DFT results

Task: estimate the r²SCAN result for Hf3GeO8 (Immm) (remark: doubtful: it includes the strain energy of another functional's geometry).
Answer: ΔH_mix relative to GeO2 (P42/mnm) and HfO2 (P42/mnm) 55.84 meV atom⁻¹